DFT results

Ba2TlSbO6 (I4/m)
functional: SevenNet-0 (machine-learned potential)
remark: without LO-TO splitting
highest-frequency Γ mode without LO–TO splitting: 661 cm^-1

barium cadmium oxide BaCdO$_{2}$ (R$\bar{3}$m)
functional: DFT (PBEsol)
remark: without LO-TO splitting
highest-frequency Γ mode without LO–TO splitting: 408 cm^-1

GeTe$_{2}$ (P$\bar{3}$m1)
functional: HISS
remark: without LO-TO splitting
highest-frequency Γ mode without LO–TO splitting: 169 cm^-1

ZnSnSbBi (R3m)
functional: DFT-LDA
remark: without LO-TO splitting
highest-frequency Γ mode without LO–TO splitting: 190 cm^-1